DFT results

| compound | space group | method | calculated electronic band gap [eV] |
|---|---|---|---|
| monoclinic Cs2KInCl4 | Cm, monoclinic | HSE06 | 3.79 |